First-principles data

Formula	Case	Method	Remark	Equilibrium defect charge at EF − EV = 0, referenced to the 4H-SiC valence band [e]	q(EF = EC), 4H-SiC [e]
O vacancy with added H and OH near the interface of nitrided SiO2 on the polar faces of 4H-SiC	0.9 Å into the amorphous SiO2 from interface 1, the Si face, (0001), of 4H-SiC against nitrided SiO2	DFT-r2SCAN	one site in one model; shallow levels aren't counted; a lower structure may be missing	2	0.00